Calculated properties

With r²SCAN+SOC, we obtain for Cd on the Pd site in PdSrGe3 in No. 107 (1 in every 5 substituted) a density of states within about 0.4 eV of the Fermi level of 0.297 states/eV per atom. Calculations on Ge on the S site (site 3 of 3) in enargite-type Cu3SbS4 (1 in every 16 substituted) with PBEsol yield a substitution energy of 1.2 eV. Calculations on a neutral V vacancy in VSiSb in P4/nmm (24-atom cell) with HSE06 yield a density of states within about 0.4 eV of the Fermi level of 0.260 states/eV per atom. With HSE06, we obtain for CdAg2SiSeTe3 in No. 1 a computed band gap of 0.9 eV. Calculations on CuZnNa2F6 in No. 38 with SevenNet-0 (machine-learned potential) yield a highest zone-centre vibration of the computed cell of 415.8 cm⁻¹. Calculations on BiSn4In10 in No. 87 with PBEsol yield a lowest optical phonon at the zone centre (negative if imaginary) of 19.55 cm⁻¹. With HSE06, we obtain for SnScZr5Mg in No. 38 a density of states within about 0.4 eV of the Fermi level of 0.778 states/eV per atom and an energy of mixing from MgZr6Sn and MgSc6Sn in the P-6m2 structure of 20.88 meV/atom. With r²SCAN, we obtain for Cd6S5Te in C2 a formation energy of -0.8 eV/atom. With PBEsol, we obtain for K2Sb2STe2Se in P1 a hole mass (harmonic mean over directions) of 0.374 m_e and an energy of mixing from K2Sb2SSe3 and K2Sb2STe3 in the P1 structure of 10.76 meV/atom. Calculations on a (10-10)-oriented MnTl2GeCl6 surface in No. 148 (thickness t = 8.3 Å) with PBEsol (remark: not the ground state) yield a surface energy of 0.1 J/m2. Calculations on Te on the Br site (site 3 of 5) in CuLi4Br5 in No. 160 (1 in every 15 substituted) with HSE06 (remark: doubtful: it includes the strain energy of another functional's geometry) yield a substitution energy of 2.0 eV. Calculations on Cd on the Ga site in GaPt6Cr in No. 123 (1 in every 4 substituted) with BEEF-vdW yield a density of states within about 0.4 eV of the Fermi level of 0.956 states/eV per atom, a spin polarisation near the Fermi level of 40.30 %, a net spin moment of the cell of 10.28 μB and a largest spin moment on one atom of 2.804 μB.